First-principles data

[DFT (r2SCAN)] RuV7 [Im-3m], neutral antisite ruthenium on the vanadium sublattice (Ru_V) (next to 8 V), 32 atoms per supercell: mean outward shift of the defect site's first shell of neighbours = 0.001 Å, largest shift of a host atom = 0.024 Å
[DFT (r2SCAN)] Ag2SSeTe2Y2 [Cm]: energy of mixing from YAgSeTe and YAgSTe in the R-3m structure = 8.761 meV/atom
[PBEsol+DMFT] CoIr (10-11) [R-3m], 9.1-Å-thick slab: largest lasting moment of a d shell in the paramagnet = 0.947 μB, largest instantaneous moment of a d shell = 1.689 μB, mass enhancement of the quasiparticles = 2.031
[PET-OMat-S (machine-learned potential)] Li2Rb2SeTe [P4mm]: bulk modulus = 19 GPa
[PET-OMat-S (machine-learned potential)] RbSc5Se6Te2 [Cm]: bulk modulus = 34 GPa
[optPBE-vdW] Ti2AlC [R-3m], neutral N interstitial, 28-atom cell: density of states within about 0.4 eV of the Fermi level = 0.484 states/eV per atom
[hybrid DFT (HSE06)] Pb2SeTe (010) [C2/m], 11.1-Å-thick slab: ionization energy = 4.79 eV
[hybrid DFT (HSE06)] O2V(R), (110) slab, 9.6-Å-thick slab: density of states within about 0.2 eV of the Fermi level = 0.084 states/eV per atom, spin polarisation near the Fermi level = 100 %, largest spin moment on one atom = 1.433 μB
[DFT-PBEsol] B2MoNi [P2_1/m]: density of states within about 0.4 eV of the Fermi level = 0.306 states/eV per atom
[DFT (r2SCAN)] Cl6Mn2Pb [P-31m]: net moment = 1.11 μB/atom
[HISS+SOC] BiCuF2S (110) [Cmcm], 11.0-Å-thick slab: electron affinity = 3.40 eV
[optB88-vdW] L12-ordered CoPt3, rhodium substituting for cobalt (Rh_Co), sublattice concentration 1/8: density of states within about 0.4 eV of the Fermi level = 1.382 states/eV per atom, spin polarisation near the Fermi level = -37.42 %, largest spin moment on one atom = 1.950 μB